Computed values

Within r2SCAN+rVV10, Te24O49 (P1, no. 1) is found to have an energy of formation of -1.10 eV/atom.
Within r2SCAN+rVV10, GdBi5Ge6Te15 (P31m) is found to have an energy of formation of -0.27 eV/atom.
Tl4P2O7 (P-3, no. 147) (NM calculation) was studied in r2SCAN, where its energy of formation equals -1.79 eV/atom.
Within r2SCAN, Ba3Nb8O11F2 (I4/mmm) is found to have an energy of formation of -2.70 eV/atom.
ordered Ba0.5Sr0.5I2 (P212121, no. 19) was studied in r2SCAN+rVV10, where its energy of formation equals -2.00 eV/atom.
SrGa2O4 (Pnma, no. 62) was studied in r2SCAN, where its energy of formation equals -2.36 eV/atom.
Na2Ta6C7 (R-3m, no. 166) was studied in r2SCAN, where its energy of formation equals -0.40 eV/atom.
FeAl8(AsO4)9 (C2) was studied in r2SCAN+U, where its energy of formation equals -2.19 eV/atom.